Simulation summary

According to r2SCAN with spin–orbit coupling, ZnO (zinc oxide) in P6_3mc, No. 186 (remark: The undoped crystal's own electrons and holes change the coefficient by 10 μV/K or more up to 10¹⁸ per cm³ at 900 K, and the second set's often at heavier doping and lower temperature too. Those values hang on the gap, and on giving electrons and holes the same relaxation time. r2SCAN usually makes a gap too narrow. HSE06 gives these bands a gap of 2.42 eV) has an intrinsic charge-carrier density (ni, 600 K) of 8.4e+14 per cm³ and an intrinsic charge-carrier density (ni, 900 K) of 6.6e+16 per cm³.
According to r2SCAN+U and PBEsol+U, CaCoN (calcium cobalt nitride) in P4_2/mmc, No. 131 has a static relative permittivity of 17.0.
According to r²SCAN, LiBaH3 (lithium barium hydride) in Pm-3m, No. 221 (at 300 K) has a third-order anharmonic force in classically sampled thermal configurations as a percent of the harmonic force of 16, a percentage contribution of four-phonon processes to the scattering of heat-carrying phonons of 6 and a 100 × κC/(κP + κC) of 2.
At the r2SCAN with spin–orbit coupling level, electrons in the conduction band of CaIn2As2 (calcium indium arsenide) in R-3m, No. 166 (remark: The undoped crystal's own electrons and holes change the coefficient by 10 μV/K or more up to 10¹⁸ per cm³ at 600 K and up to 10¹⁹ at 900 K, and the second set's often at heavier doping and lower temperature too. Those values hang on the gap, and on giving electrons and holes the same relaxation time. r2SCAN usually makes a gap too narrow. HSE06 gives these bands a gap of 0.45 eV) shows a thermoelectric power (TEP) at 600 K with doping of 1e+18 per cubic centimetre of -309 μV K⁻¹, a thermoelectric power (TEP) at 600 K with doping of 1e+19 per cubic centimetre of -226 μV K⁻¹ and a thermoelectric power (TEP) at 600 K with doping of 1e+20 per cubic centimetre of -121 μV K⁻¹.
According to r2SCAN with spin–orbit coupling, electrons in AgCd2GaS4 in I-42m has a thermoelectric power (TEP) at 300 K with doping of 1e+18 per cubic centimetre of -268 μV K⁻¹, a thermoelectric power (TEP) at 300 K with doping of 1e+19 per cubic centimetre of -103 μV K⁻¹ and a thermoelectric power (TEP) at 300 K with doping of 1e+20 per cubic centimetre of -28 μV K⁻¹.
According to HSE06 with spin–orbit coupling, electrons in the conduction band of Sr4N2S in Cmcm, No. 63 has a thermoelectric power (TEP) at 300 K with doping of 1e+18 per cubic centimetre of -343 μV K⁻¹, a thermoelectric power (TEP) at 300 K with doping of 1e+19 per cubic centimetre of -160 μV K⁻¹ and a thermoelectric power (TEP) at 300 K with doping of 1e+20 per cubic centimetre of -48 μV K⁻¹.
According to r2SCAN+rVV10, CaAs in P-62m (at 600 K) has a κ_lat of 2.8 W/(m·K), a monoisotopic lattice thermal conductivity of 2.8 W/(m·K), a κ_lat (grain size 100 nm) of 2.0 W/(m·K), a phonon thermal diffusivity of 1.8 mm²/s, a CV per unit volume of 1.57 MJ/(m³ K) and a specific-heat-weighted anharmonic phonon linewidth in percent of frequency of 2.9.
According to r2SCAN+rVV10, La3CuSiSe7 in P6_3, No. 173 has a mean vibrational wavenumber of the La sublattice of 107 1/cm, a mean vibrational wavenumber of the Cu sublattice of 134 1/cm, a mean vibrational wavenumber of the Si sublattice of 366 1/cm and a mean vibrational wavenumber of the Se sublattice of 144 1/cm.